Calculated properties

formula  space group  theory  result
Ir1 Ni1 Pt1 Ti1  #47  r2SCAN  C44 190 GPa; C55 162 GPa; C66 167 GPa
Bi2 Mg8 Rh1  #12  r2SCAN  C46 -3.8 GPa
Au2 Zn1 Zr1  #225  r2SCAN  C11 156 GPa; C12 140 GPa; C44 40.1 GPa
AgBiOF2  Cmcm  r2SCAN  C44 31.6 GPa; C55 31.2 GPa; C66 23.1 GPa